DFT results

[DFT-LDA] SrGeF6 [R-3]: relative permittivity εr (electronic contribution, averaged over directions) = 1.960, n∞ (orientational average) = 1.400, Δn (ne − no) = 0.005
[r2SCAN+D3(BJ)] YBO2S [Cmc21]: relative permittivity εr (electronic contribution, averaged over directions) = 3.610, n∞ (orientational average) = 1.900